Calculated properties

| Crystal | Space group | Theory | Mass density [g/cm^3] | Energy above the convex hull of competing phases [meV per atom] | Cohesive energy of the solid [eV atom⁻¹] | DOS(EF) [per eV per atom] |
|---|---|---|---|---|---|---|
| ZrFe3 | P63/mmc | r²SCAN | 7.53 | 24 | 5.05 | 0.49 |